Calculated properties

* H⁻ production by DEA to gas-phase H$_2$NCH$_2$CH$_2$NH$_2$ with NH$_2$CHCH$_2$NH$_2$ as the neutral fragment, parent molecule: ethylenediamine: PBE0-D3(BJ)//ωB97X-D3(BJ) (remark: not checked against measurements) minimum energy thermochemically required for the reaction at 0 K 3.06 eV
* the gas-phase ion-pair formation e⁻ + IrO(OH) → Ir(OH)⁺ + O⁻ + e⁻: B2GP-PLYP-D3(BJ)//ωB97X-D3(BJ) (remark: not checked against measurements) minimum energy thermochemically required for the reaction at 0 K 13.51 eV
* gas-phase dissociative ionization e⁻ + GaHMe → GaMe + H⁺ + 2 e⁻: B2GP-PLYP-D3(BJ)//ωB97X-D3(BJ) (remark: not checked against measurements) minimum energy thermochemically required for the reaction at 0 K 15.12 eV
* the gas-phase ion-pair formation e⁻ + GaEt3 → GaEt2⁺ + C2H5⁻ + e⁻: PBE0-D3(BJ)//ωB97X-D3(BJ) (remark: not checked against measurements) minimum energy thermochemically required for the reaction at 0 K 9.00 eV
* gas-phase dissociative electron attachment e⁻ + Ru(EtCp)2 → Ru(EtCp) + EtCp⁻: B2GP-PLYP-D3(BJ)//ωB97X-D3(BJ) (remark: not checked against measurements) minimum energy thermochemically required for the reaction at 0 K 4.59 eV
* dissociative electron ionisation of an isolated RhF molecule (products: Rh, F⁺, 2 e⁻): B2GP-PLYP-D3(BJ)//ωB97X-D3(BJ) (remark: not checked against measurements; a ground state's spin is unsure; an atom's spin-orbit lowering may be too small) minimum energy thermochemically required for the reaction at 0 K 21.27 eV
* F⁻ production by DEA to gas-phase SiF$_2$Cl with SiFCl as the neutral fragment: B2GP-PLYP-D3(BJ)//ωB97X-D3(BJ) (remark: not checked against measurements) minimum energy thermochemically required for the reaction at 0 K 1.25 eV
* gas-phase ion-pair formation e⁻ + HN3 → N2H⁻ (as loosely held pieces) + N⁺ + e⁻, parent molecule: hydrazoic acid: ωB97M-V//ωB97X-D3(BJ) (remark: not checked against measurements) minimum energy thermochemically required for the reaction at 0 K 17.79 eV
* the gas-phase dissociative ionization e⁻ + GeMe3(OSiMe3) → GeMe3⁺ + OSiMe3 + 2 e⁻: ωB97M-V//ωB97X-D3(BJ) (remark: not checked against measurements) minimum energy thermochemically required for the reaction at 0 K 11.01 eV
* gas-phase dissociative electron attachment e⁻ + Pt(CO)2(CNMe) → Pt(CO)(CNMe)⁻ + CO, CNMe: methyl isocyanide: ωB97M-V//ωB97X-D3(BJ) (remark: not checked against measurements) minimum energy thermochemically required for the reaction at 0 K 0.30 eV
* the gas-phase ion-pair formation e⁻ + IrO2 → IrO⁺ + O⁻ + e⁻: B2GP-PLYP-D3(BJ)//ωB97X-D3(BJ) (remark: not checked against measurements; includes a large, rough spin-orbit shift) minimum energy thermochemically required for the reaction at 0 K 13.86 eV
* gas-phase EI fragmentation pathway CHF$_2$CF$_2$ + e⁻ → C$_2$F$_4$ + H⁺ + 2e⁻, parent molecule: 1,1,2,2-tetrafluoroethyl radical: r2SCAN-D4//ωB97X-D3(BJ) (remark: not checked against measurements) minimum energy thermochemically required for the reaction at 0 K 15.84 eV